Computed values

At the DFT-HSE06 level, IrGa (P213) shows a computed band gap of 0.07 eV.

According to DFT-r2SCAN, HfCa2O4 (P4_122) has a magnetic moment of 0.00 μB per atom.

At the DFT-r2SCAN level, TcTiSi (P-62m) shows a bulk modulus of 218 GPa.

According to r2SCAN+rVV10, Ga2PtCs (P-3m1) has a formation energy of -0.44 eV per atom.

According to r2SCAN+rVV10, the (210) facet of ordered Mg0.2Cd0.8Se (I-4) has a surface energy of 0.51 J/m².

At the r2SCAN+rVV10 level, Li3BiMg2O6 (Fddd) shows an electrons' distance to the next band at their edge of 0.78 eV, a holes' least distance to the next band, among the states near their edge of 0.00 eV, a hole mass in the lightest direction of 1.37 mₑ, a hole mass in the heaviest direction of 10.35 mₑ, a distance from the holes' edge to the other spin's of 0.00 eV and a holes' distance to the next band at their edge of 0.12 eV.

According to DFT-r2SCAN, RuRe5N2 (Pmm2) has a bulk modulus of 407 GPa.

At the r2SCAN+rVV10 level, gamma-MnSe shows a magnetic moment of 0.00 μB per atom.

According to r2SCAN+rVV10, GeO2 (R-3m) (no spin) has a formation energy of -1.71 eV per atom. Measurements on GeO2 (phase not stated) find a formation enthalpy of -580 kJ/mol (298 K).

According to DFT-HSE06, MgCs2S3 (C2/m) has a computed least direct gap of 3.08 eV.

At the DFT-r2SCAN level, Ti3ON3 (I-43m) shows a bulk modulus of 176 GPa.

According to DFT-r2SCAN, SnRh2Ba (P6_3/mmc) has a magnetic moment of 0.00 μB per atom.

According to DFT-PBEsol, RuSc3C4 (Immm) has a density of 5.25 g/cm³, an energy above competing phases of -125 meV/atom and a states at Fermi level of 0.36 per eV per atom.

According to r2SCAN+rVV10, BiSn2Ga (I-42d) has a bulk modulus of 44 GPa.

At the DFT-r2SCAN level, ScGdTeO6 (P321) shows a density of 6.05 g/cm³, an energy above competing phases of -13 meV/atom and a cohesive energy of 5.76 eV/atom.

At the HSEsol level, SnZn16Cd7Mg8Te32 (P-42m) shows a volume of 30.9 Å³ per atom.

According to G0W0 from r2SCAN, Zn3Be9As4Te6 (C222) (start: r²SCAN) has a least direct gap by G0W0 from r2SCAN of 1.71 eV and an excess of the least direct gap over the band gap by G0W0 from r2SCAN of 0.00 eV.

According to DFT-r2SCAN, Pd17Se2 (Amm2) has a bulk modulus of 143 GPa.

According to DFT-r2SCAN, TiHf5N5 (C2/m) has a magnetic moment of 0.00 μB per atom.

At the DFT-r2SCAN level, the (10-17) surface of Ca3Sn2Te4 (R-3m) shows a surface energy of 0.39 J/m².

At the DFT-r2SCAN level, Ga6Y17GdO36 (Cm) shows a formation energy of -3.44 eV per atom.

According to DFT-r2SCAN, WZr8Hf7O32 (I-42m) has a formation energy of -3.60 eV per atom.

According to r2SCAN+rVV10, CaCs3H5 (Immm) has a bulk modulus of 15 GPa.

According to DFT-r2SCAN, the (001) facet of Pt16Ni16Ge6Si24BAs (P1) (NM calculation) has a surface energy of 0.93 J/m².

According to DFT-r2SCAN, W2Ta2As (P4/nmm) has a shear modulus of 100 GPa and a Young's modulus of 245 GPa.

According to r2SCAN+rVV10, In3Tl3SiS8 (Cc) has a magnetic moment of 0.00 μB per atom.

At the DFT-HSE06 level, ordered In0.5Ga1.5O3 (Cm) shows a formation energy of -1.79 eV per atom.

At the r2SCAN+U level, Ni2BaK2TeO9 (P6_3/mmc) shows a density of 4.71 g/cm³ and an energy above competing phases of 75 meV/atom.

According to revTPSS, Co2Cr (P6_3/mmc) has a volume of 10.4 Å³ per atom.

According to DFT-HSE06, Sn7Nb12O44 (P-1) has a computed least direct gap of 4.26 eV.

According to DFT-r2SCAN, Na3PtAg2Sn3 (Cmc21) has a volume of 21.8 Å³ per atom.

At the DFT-HSE06 level, SnTiCu2Cs2O6 (P2_1/m) shows a computed band gap of 2.53 eV.